Relaxed structures from a DFT study of an ordered monolayer of the phosphonic acid C11H23O3P (R-PO(OH)2 → RPO3H* + ½ H2, R = undec-10-enyl) on bare Au(111)

They can include metastable forms, forms that only their symmetry keeps from distorting, and reference structures, such as a clean host or a free molecule. Many lattices were held, and may come from another functional. Learned potentials proposed many of the starting structures, and made any amorphous part.

A slab (12 Au, 11 C, 22 H, 3 O and 1 P atoms), relaxed in rev-vdW-DF2 with the first 6 atoms held:
49
Lattice="0 5.0219 0 -4.3491 -2.5109 0 0 0 42" pbc="T T F"
Au -1.45 -0.837 1
Au -2.899 1.674 1
Au 0 1.674 1
Au -2.899 -1.674 3.367
Au -1.45 0.837 3.367
Au 0 3.348 3.367
Au -2.898 -0.009 5.75
Au -0.009 0.009 5.766
Au -1.431 2.513 5.755
Au -2.881 1.684 8.098
Au -1.413 4.191 8.107
Au -4.332 -0.835 8.155
O -1.613 4.001 10.299
O -4.199 -0.701 10.488
H -1.631 1.524 10.831
O -2.596 1.253 10.904
P -2.8 -0.352 10.992
C -2.681 -0.796 12.741
H -0.518 4.281 12.686
H -2.834 3.133 12.767
H -3.523 -0.331 13.283
C -1.331 -0.416 13.362
H -1.253 0.686 13.43
H -3.32 1.586 14.724
H -1.196 2.886 14.666
C -1.134 3.99 14.748
H -1.968 -0.734 15.413
C -4.155 1.863 15.398
H -4.102 -2.057 15.501
H -3.986 0.11 16.656
H -1.775 1.331 16.744
C -3.937 1.212 16.764
C -2.612 1.596 17.42
H -0.423 3.995 17.438
H -2.567 2.697 17.535
H -2.426 -0.167 18.664
C -2.397 0.935 18.781
H -0.232 1.062 18.81
H -3.244 1.184 19.45
C -1.088 1.338 19.457
H -1.05 2.44 19.555
H -0.94 -0.4 20.732
C -0.916 0.704 20.845
H -3.06 -1.675 20.999
C -3.99 -1.408 21.522
H -1.777 0.973 21.481
C -3.916 -0.751 22.683
H -2.957 -0.479 23.131
H -0.469 2.045 23.233

A slab (12 Au, 11 C, 22 H, 3 O and 1 P atoms), relaxed in rev-vdW-DF2 with the first 6 atoms held:
49
Lattice="0 5.0219 0 -4.3491 -2.5109 0 0 0 42" pbc="T T F"
Au -1.45 -0.837 1
Au -2.899 1.674 1
Au 0 1.674 1
Au -2.899 -1.674 3.367
Au -1.45 0.837 3.367
Au 0 3.348 3.367
Au -2.918 0 5.764
Au -4.34 2.513 5.757
Au -1.447 2.496 5.75
Au -2.925 1.661 8.109
Au -1.455 4.163 8.096
Au -0.006 1.663 8.155
O -2.725 1.83 10.303
O -0.139 1.512 10.484
H -2.703 -0.719 10.824
O -1.739 -0.446 10.895
P -1.537 1.159 10.989
H -3.812 1.55 12.692
C -1.65 1.593 12.742
H -1.49 2.685 12.775
H -0.808 1.119 13.277
H -3.085 0.117 13.431
C -3 1.219 13.365
H -3.122 2.937 14.672
H -1.005 4.252 14.736
C -3.191 1.834 14.753
H -2.356 1.53 15.415
C -0.171 3.971 15.408
H -0.232 2.869 15.515
H -0.323 0.707 16.66
H -2.539 -0.502 16.767
C -0.377 4.628 16.772
C -1.699 -0.77 17.438
H -3.887 1.843 17.443
H -1.748 3.151 17.555
H -1.876 0.995 18.679
H -4.067 -0.236 18.836
C -1.903 -0.106 18.799
C -3.21 -0.506 19.482
H -1.053 -0.354 19.463
H -3.247 -1.608 19.589
H -3.369 1.24 20.746
C -3.38 0.137 20.866
H -1.233 2.498 21.042
H -2.512 -0.119 21.498
C -0.296 2.237 21.554
C -0.353 1.57 22.71
H -3.791 -1.224 23.247
H -1.304 1.285 23.165

A slab (12 Au, 11 C, 22 H, 3 O and 1 P atoms), relaxed in rev-vdW-DF2 with the first 6 atoms held:
49
Lattice="0 5.0219 0 -4.3491 -2.5109 0 0 0 42" pbc="T T F"
Au -1.45 -0.837 1
Au -2.899 1.674 1
Au 0 1.674 1
Au -2.899 -1.674 3.367
Au -1.45 0.837 3.367
Au 0 3.348 3.367
Au -4.343 -2.501 5.756
Au -2.912 0.005 5.75
Au -1.452 2.494 5.766
Au -1.462 -0.83 8.094
Au -2.9 1.673 8.127
Au -0.012 1.655 8.137
O -4.125 -0.758 10.374
O -3.104 1.646 10.406
H -1.96 3.069 10.782
O -1.25 3.773 10.868
P -4.104 0.641 10.98
C -3.73 0.497 12.746
H -2.778 -0.064 12.782
H -2.911 2.492 12.871
H -0.155 2.375 13.216
C -3.581 1.843 13.462
H -0.208 4.875 13.495
H -2.075 1.106 14.822
C -3.013 1.694 14.875
H -2.048 3.626 14.897
H -3.706 1.1 15.503
C -2.72 3.033 15.549
H -3.657 -1.401 15.63
H -1.151 2.3 16.845
H -1.11 -0.196 16.931
C -2.084 2.893 16.931
C -1.767 -0.79 17.596
H -2.753 2.305 17.589
H -2.702 -0.203 17.698
H -0.162 3.517 18.86
H -0.151 1.011 19.004
C -1.107 4.087 18.966
C -0.815 0.401 19.647
H -1.751 3.475 19.626
H -1.755 0.978 19.746
H -3.585 2.176 20.926
C -0.181 0.235 21.036
H -3.555 -0.294 21.186
C -4.244 -0.97 21.712
H -0.845 -0.376 21.673
C -0.426 1.93 22.875
H -0.19 2.898 23.323
H -1.116 1.284 23.427

A slab (28 Au, 22 C, 44 H, 6 O and 2 P atoms), relaxed in rev-vdW-DF2 with the first 14 atoms held:
102
Lattice="-2.8994 10.0437 0 -4.3491 -2.5109 0 0 0 42" pbc="T T F"
Au -4.349 -0.837 1
Au -1.45 -0.837 1
Au -2.899 1.674 1
Au -4.349 4.185 1
Au -1.45 4.185 1
Au -5.799 6.696 1
Au -2.899 6.696 1
Au -2.899 -1.674 3.367
Au -4.349 0.837 3.367
Au -1.45 0.837 3.367
Au -5.799 3.348 3.367
Au -2.899 3.348 3.367
Au -4.349 5.859 3.367
Au -2.899 8.37 3.367
Au -2.871 0.035 5.742
Au -1.428 2.553 5.72
Au -4.337 -2.487 5.762
Au -4.347 2.57 5.762
Au -5.771 5.063 5.77
Au -2.894 5.062 5.763
Au -4.347 7.583 5.783
Au -4.305 -0.716 8.115
Au -2.84 1.761 8.1
Au -1.373 4.298 8.087
Au -5.745 6.82 8.131
Au -2.865 6.806 8.132
Au -1.427 -0.7 8.194
Au -4.307 4.293 8.195
O -1.584 3.706 10.198
O -6.051 6.472 10.278
O -1.33 -0.47 10.59
O -4.132 4.162 10.563
H -2.913 -1.027 10.994
H -5.785 3.657 11.047
O -3.889 -1.257 11.101
P -2.692 4.329 11.059
P -7.13 7.217 11.074
O -2.387 5.899 11.235
H -4.718 0.986 12.431
H -2.721 2.463 12.482
H -4.819 6.533 12.516
C -2.511 3.531 12.672
H -2.858 8.021 12.683
C -6.968 6.585 12.76
C -1.096 3.704 13.237
C -5.547 6.785 13.309
H -3.287 3.905 13.361
H -3.382 9.568 13.404
H -5.295 2.245 13.546
H -5.392 7.852 13.553
H -3.017 0.236 14.098
H -0.965 1.726 14.085
H -5.394 4.857 14.267
H -3.113 5.991 14.277
C -0.803 2.771 14.411
C -5.259 5.922 14.538
C -3.724 0.411 14.933
C -3.849 6.135 15.091
H -1.522 2.952 15.233
H -3.559 1.459 15.255
H -6.004 6.126 15.333
H -3.735 7.188 15.412
H -3.522 -1.58 15.757
H -1.244 -0.495 15.831
H -3.619 4.152 15.929
H -5.711 2.774 15.995
C -3.393 -0.532 16.089
C -3.507 5.205 16.256
C -1.982 -0.342 16.644
C -2.1 5.415 16.812
H -4.128 -0.382 16.904
H -1.855 0.711 16.965
H -4.248 5.343 17.068
H -1.991 6.463 17.148
H -4.651 7.719 17.484
H -1.859 3.42 17.612
H -6.746 6.333 17.606
H -3.958 2.079 17.682
C -4.555 8.771 17.812
C -1.751 4.467 17.96
C -3.161 8.997 18.394
C -4.689 2.159 18.51
H -2.406 -1.139 18.614
H -0.158 0.007 18.715
H -2.486 4.586 18.78
H -4.588 3.185 18.91
H -4.456 0.129 19.191
H -2.141 1.314 19.317
H -2.969 7.028 19.258
H -5.004 5.62 19.464
C -4.324 1.149 19.607
C -2.863 8.081 19.589
C -2.915 1.295 20.096
C -5.842 5.776 20.158
H -3.624 8.241 20.373
H -5.031 1.232 20.451
C -2.542 1.402 21.374
C -5.579 6.148 21.413
H -1.492 1.5 21.657
H -4.557 6.292 21.77
H -6.385 6.321 22.133
H -3.276 1.391 22.185

A slab (28 Au, 22 C, 44 H, 6 O and 2 P atoms), relaxed in rev-vdW-DF2 with the first 14 atoms held:
102
Lattice="-2.8994 10.0437 0 -4.3491 -2.5109 0 0 0 42" pbc="T T F"
Au -4.349 -0.837 1
Au -1.45 -0.837 1
Au -2.899 1.674 1
Au -4.349 4.185 1
Au -1.45 4.185 1
Au -5.799 6.696 1
Au -2.899 6.696 1
Au -2.899 -1.674 3.367
Au -4.349 0.837 3.367
Au -1.45 0.837 3.367
Au -5.799 3.348 3.367
Au -2.899 3.348 3.367
Au -4.349 5.859 3.367
Au -2.899 8.37 3.367
Au -5.802 5.091 5.731
Au -2.902 5.069 5.719
Au -4.351 -2.477 5.803
Au -2.883 0.045 5.785
Au -4.356 2.53 5.757
Au -1.466 2.552 5.758
Au -4.372 7.592 5.762
Au -4.388 -0.725 8.142
Au -4.359 4.287 8.091
Au -1.473 4.301 8.137
Au -2.876 6.785 8.061
Au -1.478 -0.71 8.183
Au -2.945 1.783 8.162
Au -5.811 6.788 8.17
O -5.425 6.685 10.376
O -4.228 9.01 10.381
O -3.053 1.828 10.493
O -2.365 4.341 10.477
H -2.815 5.87 10.735
O -2.877 6.882 10.681
H -4.353 0.752 10.926
P -4.312 7.584 10.922
O -5.028 0.02 11.083
P -2.221 2.956 11.119
H -4.854 2.839 12.52
H -4.306 4.506 12.596
H -6.673 7.852 12.617
H -2.949 -0.639 12.662
C -4.513 7.708 12.717
C -2.714 3.046 12.855
C -2.932 -1.655 13.094
C -4.161 3.512 13.057
H -4.459 6.686 13.135
H -3.643 8.27 13.102
H -2.561 2.04 13.286
H -2.013 3.726 13.371
H -6.012 5.117 14.394
H -2.326 5.991 14.374
H -4.548 0.056 14.505
H -0.95 0.968 14.533
C -4.512 3.565 14.545
C -3.142 -1.578 14.605
C -5.903 4.114 14.852
C -4.48 -0.943 14.977
H -4.412 2.551 14.982
H -5.98 7.451 15.047
H -2.319 -0.998 15.067
H -3.761 4.188 15.07
H -3.278 8.303 16.226
H -1.805 3.301 16.323
H -3.98 6.684 16.314
H -2.52 1.689 16.421
C -6.162 4.209 16.356
C -4.706 -0.808 16.482
C -3.168 7.319 16.722
C -1.708 2.322 16.832
H -5.362 4.821 16.818
H -1.718 5.714 16.812
H -3.897 -0.191 16.92
H -0.269 0.709 16.963
H -1.917 -0.969 18.067
H -3.391 4.082 18.129
C -3.355 7.492 18.229
H -4.089 2.471 18.325
C -1.919 2.513 18.333
H -5.525 7.469 18.267
C -4.696 8.117 18.609
H -2.54 8.131 18.623
C -3.273 3.128 18.68
H -1.116 3.162 18.734
H -3.238 6.514 18.735
H -1.802 1.541 18.852
H -3.422 -0.053 19.902
H -4.954 4.979 19.922
C -4.829 8.379 20.116
C -3.439 3.396 20.183
H -3.973 9.011 20.425
C -3.206 -0.966 20.474
H -2.597 4.041 20.504
C -4.73 4.08 20.513
H -4.747 7.432 20.681
H -3.355 2.453 20.753
C -4.077 -1.363 21.407
C -5.604 3.686 21.443
H -0.643 1.707 21.616
H -2.181 6.745 21.632
H -6.8 7.78 22.004
H -5.419 2.801 22.06

A slab (28 Au, 22 C, 44 H, 6 O and 2 P atoms), relaxed in rev-vdW-DF2 with the first 14 atoms held:
102
Lattice="-2.8994 10.0437 0 -4.3491 -2.5109 0 0 0 42" pbc="T T F"
Au -4.349 -0.837 1
Au -1.45 -0.837 1
Au -2.899 1.674 1
Au -4.349 4.185 1
Au -1.45 4.185 1
Au -5.799 6.696 1
Au -2.899 6.696 1
Au -2.899 -1.674 3.367
Au -4.349 0.837 3.367
Au -1.45 0.837 3.367
Au -5.799 3.348 3.367
Au -2.899 3.348 3.367
Au -4.349 5.859 3.367
Au -2.899 8.37 3.367
Au -4.331 2.546 5.747
Au -2.897 5.065 5.739
Au -2.879 0.027 5.766
Au -0.015 0.033 5.767
Au -1.433 2.562 5.754
Au -5.822 5.052 5.756
Au -4.346 7.574 5.781
Au -4.327 -0.824 8.108
Au -2.88 1.779 8.084
Au -4.354 4.289 8.102
Au -1.424 4.281 8.104
Au -1.432 -0.802 8.216
Au -5.799 6.748 8.152
Au -2.88 6.781 8.179
O -3.323 6.105 10.316
O -2.684 1.705 10.358
O -1.333 4.43 10.408
O -1.716 -0.709 10.527
O -4.226 -0.301 10.61
H -4.917 0.448 10.607
P -2.761 0.29 10.975
H -3.307 2.976 11.038
P -2.568 5.044 11.115
O -3.539 3.847 11.517
H -5.629 5.126 11.936
H -2.922 7.769 12.569
H -1.556 2.272 12.666
C -6.291 4.78 12.747
C -2.082 5.765 12.704
C -2.83 0.518 12.771
H -3.838 0.937 12.943
H -5.466 2.789 12.972
H -2.819 -0.479 13.243
C -1.782 1.462 13.379
H -2.824 5.426 13.448
H -0.834 0.919 13.541
H -4.843 7.075 13.515
C -5.716 5.181 14.105
H -4.749 4.655 14.243
H -6.461 7.211 14.215
C -5.496 6.676 14.314
H -3.229 2.628 14.46
H -5.35 1.304 14.587
C -2.289 2.085 14.683
H -6.375 4.799 14.91
H -4.018 8.889 15.217
C -1.304 3.055 15.331
H -2.56 1.29 15.402
H -4.725 0.007 15.61
C -4.889 6.961 15.688
H -3.924 6.423 15.775
H -2.735 -1.066 15.932
C -4.667 8.44 15.995
H -2.83 4.255 16.281
H -5.051 3.067 16.393
H -5.543 6.525 16.47
C -1.875 3.766 16.558
H -0.308 0.574 16.96
C -5.28 2.297 17.155
H -2.132 3.019 17.334
H -4.311 1.816 17.399
H -3.071 8.146 17.422
C -4.048 8.666 17.373
C -0.95 0.095 17.724
H -1.92 0.627 17.683
H -4.678 8.184 18.146
H -2.456 5.958 18.182
H -4.713 4.818 18.309
C -5.836 2.964 18.413
H -3.767 -0.246 18.718
C -4.884 3.991 19.025
C -0.323 0.289 19.11
H -6.619 7.255 19.133
H -3.895 3.521 19.187
H -1.71 4.693 19.162
C -4.393 -0.789 19.441
H -0.974 -0.16 19.883
H -6.378 5.037 20.219
C -5.39 4.564 20.357
C -4.837 -0.141 20.522
H -4.584 0.906 20.705
C -4.433 5.532 20.983
H -5.548 3.716 21.054
H -3.401 5.172 21.088
H -1.114 1.872 21.269
H -5.746 7.167 21.337
C -4.733 6.761 21.412
H -3.979 7.406 21.869

A slab (28 Au, 22 C, 44 H, 6 O and 2 P atoms), relaxed in rev-vdW-DF2 with the first 14 atoms held:
102
Lattice="-2.8994 10.0437 0 -4.3491 -2.5109 0 0 0 42" pbc="T T F"
Au -4.349 -0.837 1
Au -1.45 -0.837 1
Au -2.899 1.674 1
Au -4.349 4.185 1
Au -1.45 4.185 1
Au -5.799 6.696 1
Au -2.899 6.696 1
Au -2.899 -1.674 3.367
Au -4.349 0.837 3.367
Au -1.45 0.837 3.367
Au -5.799 3.348 3.367
Au -2.899 3.348 3.367
Au -4.349 5.859 3.367
Au -2.899 8.37 3.367
Au -4.339 2.513 5.743
Au -2.895 5.041 5.727
Au -5.805 5.06 5.713
Au -4.376 7.591 5.742
Au -4.35 -2.492 5.793
Au -2.883 0.049 5.811
Au -1.443 2.535 5.779
Au -4.317 4.26 8.03
Au -1.445 4.153 8.116
Au -5.809 6.709 8.146
Au -2.914 6.749 8.051
Au -4.33 -0.825 8.185
Au -1.445 -0.806 8.218
Au -2.885 1.675 8.206
O -5.409 3.15 9.952
O -2.957 2.4 10.382
O -4.971 6.476 10.404
O -4.36 9.006 10.591
H -0.151 -0.038 10.972
P -4.272 2.91 10.985
O -3.815 -1.814 11.084
P -5.168 7.819 11.136
H -4.359 5.102 11.208
H -1.099 3.504 11.605
O -4.044 4.301 11.74
H -2.995 0.62 12.194
C -4.852 1.706 12.205
H -2.656 7.101 12.385
C -3.732 0.962 12.94
H -5.556 2.21 12.892
C -4.741 7.551 12.872
H -5.154 6.561 13.127
C -3.24 7.594 13.185
H -2.917 8.65 13.208
H -4.168 0.049 13.385
H -5.286 8.298 13.473
H -2.627 2.707 13.626
H -1.135 0.723 13.84
C -3.019 1.755 14.034
H -5.14 4.357 14.284
H -3.136 5.836 14.428
C -2.946 6.921 14.53
C -1.875 0.94 14.637
H -3.742 2.033 14.827
H -2.268 -0.045 14.962
C -5.88 4.638 15.058
H -5.731 5.718 15.25
H -3.672 7.285 15.284
H -3.608 -1.898 15.528
H -0.8 2.593 15.549
C -1.168 1.586 15.826
H -5.686 2.775 16.139
H -3.44 3.984 16.206
C -4.356 -1.779 16.337
C -5.6 3.861 16.345
H -1.898 1.741 16.644
H -3.277 9.754 16.555
C -4.232 4.155 16.96
H -2.037 6.598 17.092
H -4.172 5.228 17.223
H -4.622 7.911 17.304
H -3.308 -0.197 17.39
C -3.673 -1.225 17.586
H -3.95 2.237 17.919
C -5.42 7.94 18.071
C -3.946 3.31 18.201
H -1.791 3.554 18.158
H -5.782 6.899 18.176
H -4.424 -1.134 18.395
H -4.773 3.432 18.926
C -2.621 3.648 18.883
H -2.625 4.706 19.201
H -1.492 -0.636 19.321
C -4.824 8.394 19.411
H -2.319 1.699 19.756
H -4.082 6.38 19.921
C -3.794 7.44 19.939
H -2.752 -1.568 20.146
C -2.34 2.754 20.1
H -4.497 0.518 20.156
C -2.596 7.777 20.422
H -6.626 6.311 20.473
H -3.174 2.83 20.82
C -1.047 3.079 20.783
H -6.25 4.516 20.808
C -5.27 0.923 22.065
H -4.298 1.152 22.505
H -1.792 3.5 22.724

A slab (16 Au, 11 C, 22 H, 3 O and 1 P atoms), relaxed in rev-vdW-DF2 with the first 8 atoms held:
53
Lattice="-2.8994 5.0219 0 -4.3491 -2.5109 0 0 0 42" pbc="T T F"
Au -4.349 -0.837 1
Au -1.45 -0.837 1
Au -5.799 1.674 1
Au -2.899 1.674 1
Au -2.899 -1.674 3.367
Au -4.349 0.837 3.367
Au -1.45 0.837 3.367
Au -2.899 3.348 3.367
Au -5.792 0.003 5.74
Au -4.359 2.523 5.735
Au -2.9 -0.007 5.758
Au -0.022 0.013 5.779
Au -4.389 -0.806 8.134
Au -5.799 1.685 8.115
Au -2.906 1.694 8.095
Au -4.341 4.174 8.147
O -4.097 -0.419 10.329
O -4.446 3.995 10.464
P -2.969 -1.171 11.04
H -2.833 4.559 10.953
O -6.214 2.283 11.094
H -1.838 1.245 12.089
H -3.552 1.486 12.43
C -2.888 -0.556 12.736
C -2.647 0.962 12.789
H -2.066 -1.102 13.233
H -3.823 -0.832 13.255
H -5.63 0.732 13.595
H -2.96 3.472 14.074
C -2.283 1.416 14.203
C -2.036 2.919 14.337
H -1.373 0.872 14.529
H -3.078 1.11 14.911
H -4.928 2.631 15.198
C -5.94 0.8 15.747
H -6.618 2.854 15.658
C -5.696 2.298 15.922
H -5.011 0.249 15.998
H -2.346 2.971 16.482
H -1.358 -0.501 16.769
H -3.053 -0.28 17.206
C -5.26 2.689 17.334
C -2.133 -0.828 17.488
H -4.33 2.15 17.601
H -6.023 2.353 18.062
H -5.003 -1.092 18.282
C -1.713 -0.416 18.906
C -1.384 1.042 19.011
H -3.722 4.008 19.183
H -2.506 -0.678 19.629
H -5.954 0.435 19.921
C -1.904 1.895 19.898
H -2.638 1.571 20.642

A slab (16 Au, 11 C, 22 H, 3 O and 1 P atoms), relaxed in rev-vdW-DF2 with the first 8 atoms held:
53
Lattice="-2.8994 5.0219 0 -4.3491 -2.5109 0 0 0 42" pbc="T T F"
Au -4.349 -0.837 1
Au -1.45 -0.837 1
Au -5.799 1.674 1
Au -2.899 1.674 1
Au -2.899 -1.674 3.367
Au -4.349 0.837 3.367
Au -1.45 0.837 3.367
Au -2.899 3.348 3.367
Au -5.789 0.004 5.732
Au -4.342 2.519 5.744
Au -2.895 -0.018 5.772
Au -0.005 0 5.757
Au -4.305 -0.801 8.107
Au -5.756 1.674 8.11
Au -2.864 1.686 8.104
Au -4.304 4.166 8.162
O -4.789 -0.924 10.265
O -4.01 4.121 10.616
O -5.941 2.284 10.818
H -5.236 3.009 10.84
P -0.213 0.27 11.017
H -3.407 -0.115 12.459
H -5.106 0.293 12.543
C -4.717 -1.818 12.781
C -4.337 -0.346 13.011
H -1.406 0.497 13.1
H -6.966 2.515 13.347
H -3.095 1.853 13.96
H -4.802 2.092 14.33
C -4.149 0.032 14.479
C -3.901 1.533 14.652
H -3.295 -0.534 14.901
H -5.035 -0.271 15.071
H -2.505 3.76 15.523
H -4.205 3.988 15.944
C -3.529 1.936 16.078
C -3.289 3.438 16.237
H -2.615 1.387 16.382
H -4.32 1.609 16.78
H -3.308 -1.863 17.081
H -0.66 0.884 17.485
C -2.879 3.85 17.651
C -4.098 -2.177 17.789
H -1.956 3.312 17.943
H -3.657 3.527 18.369
H -2.604 0.066 18.608
C -3.7 -1.755 19.211
C -3.361 -0.299 19.315
H -5.718 2.666 19.509
H -4.509 -2.007 19.921
C -3.899 0.565 20.181
H -3.588 1.613 20.209
H -4.659 0.253 20.903

A slab (16 Au, 11 C, 22 H, 3 O and 1 P atoms), relaxed in rev-vdW-DF2 with the first 8 atoms held:
53
Lattice="-2.8994 5.0219 0 -4.3491 -2.5109 0 0 0 42" pbc="T T F"
Au -4.349 -0.837 1
Au -1.45 -0.837 1
Au -5.799 1.674 1
Au -2.899 1.674 1
Au -2.899 -1.674 3.367
Au -4.349 0.837 3.367
Au -1.45 0.837 3.367
Au -2.899 3.348 3.367
Au -2.897 -0.015 5.732
Au -1.462 2.505 5.743
Au -4.369 2.503 5.777
Au -2.897 4.996 5.752
Au -4.356 -0.86 8.093
Au -2.9 1.634 8.122
Au -4.381 4.148 8.101
Au -5.789 1.608 8.169
O -1.225 -0.388 10.247
O -5.929 1.547 10.536
H -4.327 2.121 10.998
P -3.024 3.926 11.049
O -3.363 2.361 11.156
H -4.756 -0.889 11.887
H -3.202 -1.223 12.658
C -3.126 4.629 12.707
C -4.288 -1.394 12.752
H -1.258 -0.591 13.048
H -2.451 4.067 13.373
H -4.389 1.269 13.477
H -1.576 1.768 13.986
C -4.821 -0.78 14.051
C -4.285 0.616 14.366
H -3.198 0.548 14.562
H -4.587 -1.452 14.9
H -4.451 3.289 15.035
H -6.062 1.344 15.364
C -4.978 1.26 15.57
C -4.43 2.64 15.931
H -3.365 2.547 16.218
H -4.895 0.589 16.449
H -1.773 0.361 16.626
H -3.353 -1.564 16.773
C -5.194 3.322 17.066
C -1.701 -0.351 17.47
H -3.521 4.542 17.672
H -5.209 2.65 17.946
H -3.421 0.526 18.489
C -2.371 0.262 18.709
C -1.637 1.458 19.237
H -3.236 2.847 19.301
H -4.917 -1.207 19.436
H -2.399 -0.513 19.503
C -2.174 2.656 19.478
H -5.93 0.972 19.877
